DFT results

monoclinic Hf8Ni6CuAu (space group Cm) was studied in HSE12s (remark: doubtful: it includes the strain energy of another functional's geometry), where its enthalpy of mixing ΔH_mix from the Pm end members Hf4Ni3Au and Hf4Ni3Cu equals 0.600 meV/atom.